[MACE-MPA-0 (machine-learned potential)] InTe (Fm-3m), neutral In-on-Te antisite, 32-atom cell, In-rich: formation energy E_f = 0.03 eV
[PBEsol] HfTi2O6 (Cm), neutral O interstitial, 36-atom cell, from the pure elements: formation energy E_f = 1.40 eV
[MS-B86bl] PdBi₂ (Fm3̄m), neutral point defect Pd_Bi, 24-atom cell, Pd-rich (remark: doubtful: it includes the strain energy of another functional's geometry): formation energy E_f = 0.69 eV
[r²SCAN] Sr2CrTaO6 (I4/m), neutral O vacancy (6-fold site), 30-atom cell, from the pure elements (remark: not the ground state): formation energy E_f = 6.23 eV
[PBEsol] Pd5SnSe (P4/mmm), neutral Sn-on-Pd antisite (11-fold site), 28-atom cell, from the pure elements: formation energy E_f = 0.80 eV
[HSE06] ZnCu₇ (Fm3̄m), neutral point defect V_Zn, 32-atom cell, Cu-rich (remark: doubtful: it includes the strain energy of another functional's geometry): formation energy E_f = 0.98 eV
[r²SCAN] Al₃Ga₄InN₈ (Cm), neutral point defect Al_Ga (site 4 of 4), 32-atom cell, from the pure elements: formation energy E_f = -1.94 eV
[PBEsol] AgRbBr₃ (I4/m), neutral point defect V_Br (4-fold site), 30-atom cell, from the pure elements: formation energy E_f = 0.84 eV
[HSE06] Hf6TiC7 (R-3m), neutral H interstitial, 42-atom cell, from the pure elements (remark: doubtful: it includes the strain energy of another functional's geometry): formation energy E_f = 0.42 eV
[LDA] ZnAuSrSi₂ (I4̄m2), neutral point defect V_Au, 25-atom cell, from the pure elements (remark: doubtful: it includes the strain energy of another functional's geometry): formation energy E_f = 1.73 eV
[r²SCAN] AgCa₂ (Pnma), neutral point defect Ca_Ag, 24-atom cell, Ca-rich: formation energy E_f = 1.08 eV
[HSE06] Ag₂Au₅ (P1̄), neutral point defect Au_Ag, 28-atom cell, Ag-rich (remark: doubtful: it includes the strain energy of another functional's geometry): formation energy E_f = 0.17 eV